tetragonal NaAcS$_{2}$ [I4$_{1}$/amd] | r2SCAN+rVV10 | formation energy from the elements -2.11 eV atom⁻¹
monoclinic Zn$_{2}$V$_{4}$O$_{9}$ [C2/c] | r2SCAN+U | formation energy from the elements -2.27 eV atom⁻¹
tetragonal CuAlSnSe$_{4}$ [I$\bar{4}$] | r2SCAN+rVV10 | formation energy from the elements -0.60 eV atom⁻¹
tetragonal FeAl [P4/mmm] | r2SCAN | formation energy from the elements -0.20 eV atom⁻¹ [experiment: FeAl (Pm-3m): formation enthalpy -51.1 kJ/mol (298 K)]
monoclinic CdAsP [C2] | r2SCAN+rVV10 | formation energy from the elements -0.14 eV atom⁻¹
hexagonal NbMnSi [P$\bar{6}$2m] | r2SCAN+rVV10 | formation energy from the elements -0.62 eV atom⁻¹
orthorhombic Fe$_{5}$Pt$_{3}$ [Cmmm] | r2SCAN | formation energy from the elements -0.24 eV atom⁻¹
monoclinic AsTe$_{2}$ [C2/m] | vdW-DF-cx | formation energy from the elements 0.04 eV atom⁻¹
orthorhombic Hf$_{3}$ZnO [Cmcm] | r2SCAN | formation energy from the elements -1.23 eV atom⁻¹
trigonal Fe$_{2}$Al$_{4}$O$_{9}$ [P$\bar{3}$c1] | HSE06 | formation energy from the elements -2.65 eV atom⁻¹
AgAlSnSe4 [I-4] | r2SCAN+rVV10 | formation energy from the elements -0.58 eV atom⁻¹
Sr2ZnTeO6 [I4/m] | r2SCAN+U | formation energy from the elements -2.32 eV atom⁻¹
orthorhombic Zr$_{3}$AlO [Cmcm] | r2SCAN | formation energy from the elements -1.42 eV atom⁻¹
hexagonal Rb$_{2}$KMg$_{3}$H$_{9}$ [P6$_{3}$/mmc] | r2SCAN | formation energy from the elements -0.34 eV atom⁻¹
BaMn2Ru4O11 [C2/c] | r2SCAN | formation energy from the elements -1.65 eV atom⁻¹
chalcopyrite MgSiAs$_{2}$ [I$\bar{4}$2d] | r2SCAN0 | formation energy from the elements -0.46 eV atom⁻¹
tetragonal Sr$_{3}$Ta$_{5}$O$_{15}$ [P4/mbm] | r2SCAN | formation energy from the elements -3.25 eV atom⁻¹
tetragonal RbOF [I4mm] | r2SCAN | formation energy from the elements -1.19 eV atom⁻¹
orthorhombic SrZrSe$_{3}$ [Pnma] | HSE06+D3 | formation energy from the elements -1.89 eV atom⁻¹
Zn$_{2}$SiO$_{4}$ phase II | r2SCAN | formation energy from the elements -2.25 eV atom⁻¹ [experiment: Zn2SiO4 (willemite, R-3): formation enthalpy -1644 kJ/mol (298 K)]
Al2GeS [I-42d] | r2SCAN | formation energy from the elements -0.51 eV atom⁻¹
YMnB [P4/nmm] | r2SCAN | formation energy from the elements -0.32 eV atom⁻¹
cubic Ta$_{4}$Fe$_{2}$N [Fd$\bar{3}$m] | r2SCAN | formation energy from the elements -0.53 eV atom⁻¹
SrCuF4 [I4/mcm] | r2SCAN+U | formation energy from the elements -3.08 eV atom⁻¹